Simulation summary

Task: estimate the r²SCAN result for α-BeH<sub>2</sub>.
Answer: largest eigenvalue of κ<sub>lat</sub> (r2SCAN, phonon BTE, T = 300 K) 18.28 W m⁻¹ K⁻¹

Q: What does r²SCAN give for CF-type CaAl<sub>2</sub>O<sub>4</sub>?
A: The largest eigenvalue of κ<sub>lat</sub> (r2SCAN, phonon BTE, T = 300 K) is 22.25 W m⁻¹ K⁻¹ and the increase in κ<sub>L</sub> from natural abundance to isotopically pure at room temperature in r2SCAN is 1.17 %.

Task: estimate the r²SCAN result for HgGa<sub>4</sub>As<sub>4</sub>Se [No. 8] (temperature: 300, grain: 20).
Answer: largest eigenvalue of κ<sub>lat</sub> (r2SCAN, phonon BTE, T = 300 K) 5.24 W m⁻¹ K⁻¹, lattice contribution to the thermal conductivity at room temperature (directional average, single isotope per element, r2SCAN + BTE) 3.98 W m⁻¹ K⁻¹, four-phonon contribution to the total scattering rate of heat-carrying phonons at room temperature (BTE, r2SCAN) 17.8 %, cutoff MFP giving half of the total lattice thermal conductivity at room temperature by the BTE with the r2SCAN meta-GGA 33.7 nm, a-axis lattice thermal conductivity at room temperature (r2SCAN, phonon BTE) 3.58 W m⁻¹ K⁻¹ and κ<sub>lat</sub>,b (300 K, BTE, r2SCAN) 5.24 W m⁻¹ K⁻¹

Q: What does r2SCAN+rVV10 give for chalcopyrite CuGaSe<sub>2</sub> (temperature: 300)?
A: The largest eigenvalue of κ<sub>lat</sub> (r2SCAN, phonon BTE, T = 300 K) is 9.67 W m⁻¹ K⁻¹, the lattice contribution to the thermal conductivity at room temperature (directional average, single isotope per element, r2SCAN + BTE) is 9.36 W m⁻¹ K⁻¹, the four-phonon contribution to the total scattering rate of heat-carrying phonons at room temperature (BTE, r2SCAN) is 15.8 %, the cutoff MFP giving half of the total lattice thermal conductivity at room temperature by the BTE with the r2SCAN meta-GGA is 327.1 nm, the a-axis lattice thermal conductivity at room temperature (r2SCAN, phonon BTE) is 9.08 W m⁻¹ K⁻¹ and the κ<sub>lat</sub>,b (300 K, BTE, r2SCAN) is 9.08 W m⁻¹ K⁻¹.